{"compound": "clean Mo(110)", "system": "one impact of a neutral 50 eV Ar atom, polar angle of incidence 55°, impact parameters of 1.26 Å and 1.00 Å with respect to two first-layer Mo atoms, surface temperature 0 K", "method": "r2SCAN molecular dynamics", "remark": "one trajectory, not a mean", "final translational energy E_f of scattered Ar [eV]": 30.14, "percentage of initial kinetic energy retained by the reflected argon [%]": 60.3, "angle of emergence of the backscattered Ar from the normal [degrees]": 35, "angular deflection of the scattered argon from its initial direction [degrees]": 91}